compound	space group	functional	result
NbKS2	P63/mmc	DFT-r2SCAN	conduction-band effective mass parallel to the ab plane 1.0 m_e; electron effective mass along the c axis 0.68 m_e
GdKSiTe4	P21	r2SCAN+rVV10	site-resolved magnetic moment (Gd) 7.04 μ_B